Simulation summary

formula & space group & functional & electron effective mass [electron masses] \\
\hline
GeZr2O6 & C222 & r2SCAN & 0.65 \\